B₂NP (I-42d), (110) biaxial strain, ε = +0.5% / PBEsol on HSE06 bands + spin-orbit coupling (remark: doubtful) / hole mobility μh at 300 K (averaged over directions): 102.3 cm² V⁻¹ s⁻¹
lead titanate (P4mm), (001) biaxial strain, ε = +0.75% / PBEsol on HSE06 bands + spin-orbit coupling / hole mobility μh at 300 K (averaged over directions): 87.18 cm² V⁻¹ s⁻¹ / average μh in the strain plane at 300 K: 108.2 cm² V⁻¹ s⁻¹ / hole mobility perpendicular to the strained plane at 300 K: 45.24 cm² V⁻¹ s⁻¹
AlAsBN (R3m), -2% strain applied along the [0001] axis / PBEsol on HSE06 bands + spin-orbit coupling (remark: doubtful) / hole mobility μh at 300 K (averaged over directions): 273.6 cm² V⁻¹ s⁻¹ / hole mobility along the stress direction at 300 K: 37.63 cm² V⁻¹ s⁻¹ / average μh normal to the stress axis at 300 K: 391.6 cm² V⁻¹ s⁻¹
C₄Si₃Ti (P-4m2), (001) biaxial strain, ε = +1% / PBEsol on HSE06 bands + spin-orbit coupling / hole mobility μh at 300 K (averaged over directions): 235.2 cm² V⁻¹ s⁻¹ / average μh in the strain plane at 300 K: 209.4 cm² V⁻¹ s⁻¹ / hole mobility perpendicular to the strained plane at 300 K: 286.7 cm² V⁻¹ s⁻¹
C₂SiTi (R3m), (0001) biaxial strain, ε = +1.5% / PBEsol on HSE06 bands + spin-orbit coupling / hole mobility μh at 300 K (averaged over directions): 52.16 cm² V⁻¹ s⁻¹ / average μh in the strain plane at 300 K: 36.34 cm² V⁻¹ s⁻¹ / hole mobility perpendicular to the strained plane at 300 K: 83.78 cm² V⁻¹ s⁻¹
GeC (R-3m), +2.4% biaxial strain in the (0001) plane / PBEsol on HSE06 bands + spin-orbit coupling (remark: doubtful) / hole mobility μh at 300 K (averaged over directions): 545.3 cm² V⁻¹ s⁻¹ / average μh in the strain plane at 300 K: 759.0 cm² V⁻¹ s⁻¹ / hole mobility perpendicular to the strained plane at 300 K: 118.1 cm² V⁻¹ s⁻¹
Al₂AsSb (P-4m2), (001) biaxial strain, ε = +1% / PBEsol on HSE06 bands + spin-orbit coupling (remark: doubtful) / hole mobility μh at 300 K (averaged over directions): 307.5 cm² V⁻¹ s⁻¹ / average μh in the strain plane at 300 K: 320.2 cm² V⁻¹ s⁻¹ / hole mobility perpendicular to the strained plane at 300 K: 282.1 cm² V⁻¹ s⁻¹
B₃N₂P (I-4m2), (100) biaxial strain, ε = -1% / PBEsol on HSE06 bands + spin-orbit coupling (remark: doubtful) / hole mobility μh at 300 K (averaged over directions): 196.5 cm² V⁻¹ s⁻¹ / hole mobility perpendicular to the strained plane at 300 K: 10.60 cm² V⁻¹ s⁻¹